Within HSE06, a (110) slab of ordered PbSe0.5Te0.5 (space group No. 129) (9.4 Å thick film) is found to have a ⟨d_NN⟩ of 3.009 angstrom, a distance between the top and bottom atomic planes of the slab of 6.457 angstrom and a minimum distance between any two atoms of 2.929 angstrom.
A freestanding sheet of V2PdS2Se4 (space group No. 12) (1 layer thick) was studied in r2SCAN+rVV10, where its ⟨d_NN⟩ equals 2.404 angstrom, its vertical height h between the lowest and highest atoms equals 3.393 angstrom, its cell parameter a equals 3.168 angstrom and its lattice parameter b equals 18.38 angstrom.
A (11-20) slab of W4C3 (space group No. 166) (7.5 Å thick film) was studied in r2SCAN, where its ⟨d_NN⟩ equals 2.077 angstrom, its distance between the top and bottom atomic planes of the slab equals 6.386 angstrom and its minimum distance between any two atoms equals 2.009 angstrom.
The (110) surface of Sr4GaBi (space group C2/c) (15.1 Å film) was studied in r2SCAN, where its ⟨d_NN⟩ equals 3.241 angstrom, its distance between the top and bottom atomic planes of the slab equals 12.41 angstrom and its minimum distance between any two atoms equals 3.138 angstrom.
Within HSE06, a (11-20) slab of ZnRbP (space group No. 194) (4.1 Å thick film) is found to have a ⟨d_NN⟩ of 2.596 angstrom, a distance between the top and bottom atomic planes of the slab of 3.961 angstrom and a minimum distance between any two atoms of 2.217 angstrom.
A (010) slab of Cd2Cs2OSe2 (space group No. 12) (10.8 Å thick film) was studied in HSE06, where its ⟨d_NN⟩ equals 2.506 angstrom, its distance between the top and bottom atomic planes of the slab equals 9.160 angstrom and its minimum distance between any two atoms equals 2.036 angstrom.
The (010) surface of In2PSb (space group Ima2) (11.0 Å film) was studied in r2SCAN, where its ⟨d_NN⟩ equals 2.622 angstrom, its distance between the top and bottom atomic planes of the slab equals 9.604 angstrom and its minimum distance between any two atoms equals 2.527 angstrom.
The (0001) surface of VMo4 (space group R-3m) (8.9 Å film) was studied in r2SCAN, where its ⟨d_NN⟩ equals 2.543 angstrom, its distance between the top and bottom atomic planes of the slab equals 7.626 angstrom and its minimum distance between any two atoms equals 2.440 angstrom.
A (100) slab of Mo5NbTa2 (space group No. 139) (11.2 Å thick film) was studied in r2SCAN, where its ⟨d_NN⟩ equals 2.715 angstrom, its distance between the top and bottom atomic planes of the slab equals 9.016 angstrom and its minimum distance between any two atoms equals 2.640 angstrom.
The (001) surface of Co2Ag2Cu (space group C2/m) (5.5 Å film) was studied in PBEsol, where its ⟨d_NN⟩ equals 2.454 angstrom, its distance between the top and bottom atomic planes of the slab equals 4.294 angstrom and its minimum distance between any two atoms equals 2.281 angstrom.
Within r2SCAN, a (010) slab of AlPt5 (space group No. 65) (11.7 Å thick film) is found to have a ⟨d_NN⟩ of 2.671 angstrom, a distance between the top and bottom atomic planes of the slab of 9.556 angstrom and a minimum distance between any two atoms of 2.625 angstrom.
Within PBEsol, a (100) thin film of Cu2Ba2O3 (~13 Å thick, indexed on the ordered crystal's axes, outermost Ba replaced by Pb) is found to have a ⟨d_NN⟩ of 1.964 angstrom, a vertical height h between the lowest and highest atoms of 10.09 angstrom and a minimum distance d_min from a substitution site to any atom in the rest of the slab of 2.359 angstrom.
Within HSE06, a (11-20) slab of ordered Mg0.25Cd0.5Hg0.25Te (space group No. 160) (9.2 Å thick film) is found to have a ⟨d_NN⟩ of 2.770 angstrom, a distance between the top and bottom atomic planes of the slab of 7.490 angstrom and a minimum distance between any two atoms of 2.741 angstrom.
A (100) slab of Ru5VTa2 (space group No. 55) (10.7 Å thick film) was studied in r2SCAN, where its ⟨d_NN⟩ equals 2.486 angstrom, its distance between the top and bottom atomic planes of the slab equals 9.490 angstrom and its minimum distance between any two atoms equals 2.284 angstrom.
Within PBEsol, a (001) slab of InCo8 (space group No. 139) (5.3 Å thick film) is found to have a ⟨d_NN⟩ of 2.381 angstrom, a distance between the top and bottom atomic planes of the slab of 4.309 angstrom and a minimum distance between any two atoms of 2.336 angstrom.
A (100) slab of Sn2Pd2Y (space group No. 129) (6.6 Å thick film) was studied in r2SCAN, where its ⟨d_NN⟩ equals 2.708 angstrom, its distance between the top and bottom atomic planes of the slab equals 5.243 angstrom and its minimum distance between any two atoms equals 2.555 angstrom.
Within r2SCAN, a (10-11) slab of Sn4ZnRh2 (space group No. 166) (11.1 Å thick film) is found to have a ⟨d_NN⟩ of 2.628 angstrom, a distance between the top and bottom atomic planes of the slab of 9.779 angstrom and a minimum distance between any two atoms of 2.556 angstrom.
A (10-10) slab of ScYN2 (space group No. 166) (3.8 Å thick film) was studied in r2SCAN, where its ⟨d_NN⟩ equals 2.140 angstrom, its distance between the top and bottom atomic planes of the slab equals 2.475 angstrom and its minimum distance between any two atoms equals 2.076 angstrom.
The (10-10) surface of Pb5SnS4Se2 (space group P-3m1) (7.3 Å film) was studied in r2SCAN, where its ⟨d_NN⟩ equals 2.748 angstrom, its distance between the top and bottom atomic planes of the slab equals 6.550 angstrom and its minimum distance between any two atoms equals 2.618 angstrom.
A (110) slab of GaCu2Ti (space group No. 225) (8.4 Å thick film) was studied in r2SCAN, where its ⟨d_NN⟩ equals 2.569 angstrom, its distance between the top and bottom atomic planes of the slab equals 6.371 angstrom and its minimum distance between any two atoms equals 2.556 angstrom.
Within r2SCAN, the (10-10) surface of PdNi2 (space group P-3m1) (6.7 Å film) is found to have a ⟨d_NN⟩ of 2.454 angstrom, a distance between the top and bottom atomic planes of the slab of 6.158 angstrom and a minimum distance between any two atoms of 2.375 angstrom.
Within r2SCAN, a (110) slab of AlRu3Ta2 (space group No. 123) (8.8 Å thick film) is found to have a ⟨d_NN⟩ of 2.597 angstrom, a distance between the top and bottom atomic planes of the slab of 6.843 angstrom and a minimum distance between any two atoms of 2.503 angstrom.
Within HSE06, a (100) slab of NbFr2SeBr5 (space group No. 107) (11.3 Å thick film) is found to have a ⟨d_NN⟩ of 2.810 angstrom, a distance between the top and bottom atomic planes of the slab of 11.38 angstrom and a minimum distance between any two atoms of 2.300 angstrom.
A (11-20) slab of CoMnGe (space group No. 194) (8.0 Å thick film) was studied in PBEsol, where its ⟨d_NN⟩ equals 2.390 angstrom, its distance between the top and bottom atomic planes of the slab equals 6.383 angstrom and its minimum distance between any two atoms equals 2.287 angstrom.